Computed values

With LDA on r²SCAN+rVV10 geometries, we obtain for an unsupported 3-cation-layer slab model of the rutile (P42/mnm) TiO₂ (001) surface (unpassivated, symmetry enforced) (remark: not checked against measurements; these methods wrongly put other TiO2 phases below rutile; keeps its phase only while its symmetry is held) an energy relative to the bulk rutile (P42/mnm) phase of 2036.2 meV per cation.